Simulation summary

4H-SiC in P6₃mc, Ga–F complex (Ga_{Si}–Fᵢ), ground-state configuration in each charge state by DD-r²SCAN (remark: the pair may not be bound; its two charges lie on unlike sites or axes; not checked against measurements) => charge-state transition level (0/2-) referenced to the VBM 1.45 eV, dε(0/-2)/dP, referenced to the VBM -2 meV/GPa, pressure coefficient of the depth of the (0/-2) charge transition level below the conduction band edge 5 meV/GPa
Cu adatom on a freestanding 1T-phase SnS₂ monolayer by r²SCAN+rVV10 with spin–orbit coupling (remark: at one charge the adatom has sunk in, nearly as a split interstitial; such values missed their lab check) => charge-state transition level (2+/+) referenced to the VBM -0.77 eV, charge-state transition level (2+/+) under the CBM 2.73 eV, ε(+2/+1) − E_vac -7.88 eV
ZB InP, substitutional Cr impurity at the In site (Cr_{In}), spin magnetic moments of 2 and 3 μB in charge states +1 and 0, respectively by DD-r²SCAN (remark: may be a broken-symmetry spin state) => charge-state transition level (+/0) referenced to the VBM 0.33 eV, charge-state transition level (+/0) under the CBM 1.15 eV [observed: InP (F-43m): defect level above the valence band = 0.56 eV (for Cr, donor, isolated substitutional, temperature-dependent Hall)]
Si2CN4 in Aea2, interstitial Pt by r²SCAN with HSE06 band edges (remark: a lower state may be missing; spin-orbit coupling matters here, and is left out; less sure for a partly filled d or f shell; the host's gap may be too narrow) => charge-state transition level (0/2-) referenced to the VBM 3.62 eV, charge-state transition level (0/2-) under the CBM 2.16 eV